Compound  Case  Method  2S+1 (ground state)
gaseous Ta(O)Me2⁻  anion of: dimethyloxotantalum  ωB97M-V//ωB97X-D3(BJ)  1
gaseous HfCp2Cl⁺  cation of: chlorobis(cyclopentadienyl)hafnium  ωB97M-V//ωB97X-D3(BJ)  1